DFT results

Compound, Symmetry, System, Theory, Shortest interatomic distance to Pd at the core [Å], net charge of Pd at the dislocation core from Löwdin population analysis [e], Lowest-energy site to core center distance [Å], "Excess Voronoi volume of the lowest-energy site, evaluated in the undecorated dislocation core [%]"
Ag, #225, "substitutional Pd on the Ag site at the 1/2⟨110⟩ edge dislocation, b = 1/2⟨110⟩, line direction ⟨112⟩, slip plane (111), defect spacing of 9.9 Å along the line", DFT-PBEsol, 2.76, -0.19, 6.4, -2.1